Calculated properties

We ran HSE06 ΔSCF on r2SCAN+rVV10 geometries on a surface N atom (bonded to H and 3 Si; donating an H bond to O; 1.3 Å below the adsorbate-free surface's top heavy atom) beside reacted acetic acid (split into C2H3O2 (on Si) and H (on N)) on amorphous Si3N4 slab with 4.3 F/nm² and 4.3 NH/nm² on its surface (coverage = 0.86/nm2) (remark: its lab check passed, but had no case like this; one small patch, and a learned potential made the glass; the surface is metastable, as it has a lower form; other products may be lower) and found that its binding energy Eb of the nitrogen 1s level with respect to the vacuum level of the surface without adsorbates (calibrated to one measured line) is 404.54 eV and its N 1s chemical shift referenced to the substrate's own N 1s line is 1.63 eV.

When an N atom (bonded to 2 C and Hf, and to Hf of the surface) of intact adsorbed Hf(NMe2)4 on aminated monoclinic HfO2(001), with 3.8 bridging NH2 and 3.8 bridging OH per nm² (coverage 0.95 per nm²) is calculated with HSE06 ΔSCF on r2SCAN+rVV10 geometries (remark: its lab check passed, but had no case like this; the surface is metastable, as it has a lower form; at best metastable, as a reacted form is lower), the binding energy Eb of the nitrogen 1s level with respect to the vacuum level of the surface without adsorbates (calibrated to one measured line) is 401.90 eV.

When an N atom (in a molecule with no bond to the surface; bonded to 3 C; accepting an H bond from O) of intact adsorbed NMe3 on dimerized Si(100) (2×1) fully covered by OH/H pairs, one per dimer, with the OH groups in line along one side of the row (coverage = 0.85/nm2) is calculated with r2SCAN ΔSCF on r2SCAN+rVV10 geometries (remark: the surface is metastable, as it has a lower form), the binding energy Eb of the nitrogen 1s level with respect to the vacuum level of the surface without adsorbates (calibrated to one measured line) is 404.53 eV.